{"formula": "V2N", "sg": "P-31m", "case": "titanium diffusing by the vacancy mechanism, on V's site, paired with a vacancy of V", "xc": "DFT (r2SCAN)", "remark": "not checked against measurements; a lower path may be missing; activation energies built on it missed their lab check", "barrier to migration parallel to the (001) plane [eV]": 2.55, "upper bound on the migration barrier for three-dimensional diffusion [eV]": 2.59, "highest transition-state energy among the impurity hops, referenced to the ground-state impurity–vacancy complex [eV]": 2.43}
{"formula": "wurtzite GaN with Mg on 8.33% of the cation sites and Si on 8.33% of the cation sites", "case": "(0001) film at +2% biaxial strain, one quasi-random Ga40Mg4Si4N48 cell, uniform polarization reversal through the layered hexagonal structure", "xc": "DFT (r2SCAN)", "remark": "the same calculation in r2SCAN+rVV10 missed its lab check; real films switch at far lower fields", "intrinsic coercive field from the maximum slope of the switching path, forward [MV/cm]": 36.5, "homogeneous-switching coercive field from the path's steepest slope, backward [MV/cm]": 35.5}
{"formula": "adsorbate-free GaAs(110)", "case": "reaction WF6 → WF5* + F* (dissociative adsorption), 1.35 nm² cell", "xc": "transition-state theory on HSE06-D3(BJ)//r2SCAN+rVV10", "remark": "r2SCAN+rVV10 missed its lab check on barriers", "log k (base 10, s⁻¹) referenced to the adsorbed state, T = 300 °C": 8.1, "log k (base 10, s⁻¹) referenced to the adsorbed state, T = 400 °C": 8.7}
{"formula": "a-GaZnO (Ga:Zn = 5:1)", "case": "O atom (of a hydroxyl; neighbours Ga at 1.84 Å (which has 4 O), Ga at 1.95 Å (5 O); H at 0.977 Å; 0.98 Å from the defect) at interstitial H (charge +1; as a hydroxyl; nearest metals Ga at 2.4 Å, Ga at 2.4 Å, Ga at 2.8 Å, Zn at 2.9 Å and Ga at 3.0 Å)", "xc": "HSE06 on r2SCAN geometries", "remark": "such values missed their lab check; a learned potential made the glass", "C_Q(¹⁷O) [MHz]": 7.75, "asymmetry η_Q of the quadrupole coupling tensor": 0.64}
{"formula": "Ir at the coincidence-site interface joining Mo(001) to TiN(001)", "case": "one solute atom per 0.79 nm², matched at 8:9 surface cells, rotated by 45°, TiN strained by -0.7% and -0.7%", "xc": "DFT (PBEsol)", "remark": "the same calculation in r2SCAN missed its lab check; an idealized interface, with no sites tried inside the TiN", "change in ideal work of separation per segregant atom, Rice-Wang thermodynamic model, segregant on the Mo fracture surface (negative if embrittling) [eV]": 1.14}
{"formula": "F-adsorbed Ru(10-10) (θ = 1.1 F/nm², initially adsorbate-free surface)", "case": "0.92 nm² cell", "xc": "r2SCAN+rVV10", "remark": "r2SCAN+rVV10's magnetism here may be an artefact", "Q_Bader (mean, before modification) of surface Ru that ends up bonded to 1 added F [e]": -0.04, "mean net atomic charge (Bader) after modification, surface Ru with 1 added F neighbors [e]": 0.22, "mean d(Ru–Ru) of intact back bonds, pre-modification, surface Ru receiving 1 added F [Å]": 2.627, "final mean length of surviving Ru–Ru back bonds at surface Ru coordinated by 1 added F [Å]": 2.645}
{"formula": "alpha-Al2O3", "case": "lead dopant on an aluminum site, in its lowest form at each charge", "xc": "hybrid DFT (HSE06)", "remark": "the supercell may bias an open shell's anisotropy; not checked against measurements", "(0/-1) charge transition level above the VBM at -1.5% hydrostatic volume change [eV]": 4.416, "(0/-1) charge transition level above the VBM at +1.5% hydrostatic volume change [eV]": 4.231, "defect level E(0/-1) − E_v, (001) biaxial strain of -2% [eV]": 4.541, "defect level E(0/-1) − E_v, (001) biaxial strain of +2% [eV]": 3.901, "ε(0/-1) − E_VBM under [100] uniaxial stress at -1% strain [eV]": 4.359, "ε(0/-1) − E_VBM under [100] uniaxial stress at +1% strain [eV]": 4.247}
{"formula": "β-Si3N4(0001) with 6.0 NH2 and 6.0 NH per nm²", "case": "surface N atom (bonded to H and Si, and to Zr of the adsorbate; accepting an H bond from N; 0.1 Å above the adsorbate-free surface's top heavy atom) beside the adsorbed product of the step N-Zr(NEtMe)3* + NH3 → N-Zr(NH2)(NEtMe)2* + HNEtMe (earlier: Zr(NEtMe)4 binds at N-H and loses NEtMe as HNEtMe), coverage 0.67 per nm²", "xc": "r2SCAN ΔSCF on r2SCAN+rVV10 geometries", "remark": "its lab check passed, but had no case like this; the product may have lower forms", "N 1s binding energy (referenced to the vacuum level of the adsorbate-free surface, calibrated to one measured line) [eV]": 400.16, "N 1s binding energy shift relative to the substrate peak [eV]": -0.26, "ΔBE_initial(N 1s) vs. substrate peak [eV]": -0.27, "final-state contribution to the N 1s core-level shift relative to the substrate peak [eV]": 0.01}
{"formula": "zinc-blende SiGe", "sg": "F-43m", "case": "C on Si's site next to interstitial H, an ordered alloy, net spin 0 μB at charge +1 and 1 μB at charge 0", "xc": "hybrid DFT (HSE06)", "remark": "the same atoms are lower as another defect; such values missed their lab check", "spectral width of the emission at T = 0 K (e⁻ capture, initial q = +1) [eV]": 0.08}
{"formula": "SiCl3N(C(CH3)(NCH(CH3)2))(CH(CH3)2) adsorbed on Ni/Si-terminated NiSi(010) (axes b < a < c)", "xc": "optB88-vdW//rev-vdW-DF2", "remark": "the same calculation in rev-vdW-DF2 missed its lab check; a lower, chelated state may have been missed", "adsorption energy ΔE_ads (exothermic negative) [eV]": -1.42, "formation energy relative to CH4(g), NH3(g), SiH4(g), HCl(g) and H2(g) [eV]": 2.11}
{"formula": "initially clean Al(110) surface with F at a coverage of 4.4 × 10¹⁴ cm⁻²", "case": "recoil ejection of F from the surface, kick along the outward normal to the F atom, which has 1 F-Al bond to the surface and is outermost, 0.90 nm² cell at 0 K", "xc": "PBEsol on r2SCAN geometries", "remark": "the same calculation in r2SCAN missed its lab check on differences between elements' cohesive energies", "single-point removal energy of neutral F with no geometry optimization [eV]": 7.28}
{"formula": "bare Ni(111) substrate", "case": "ordered monolayer of the thiol C11H24OS (R-SH → RS* + ½ H2, R = 11-hydroxyundecyl), 4.81 molecules per nm², 1 per cell", "xc": "r2SCAN+rVV10 on rev-vdW-DF2 geometries", "remark": "this kind of calculation missed its lab check; such changes were mostly too negative", "work function difference (coated minus uncoated) [eV]": -2.54}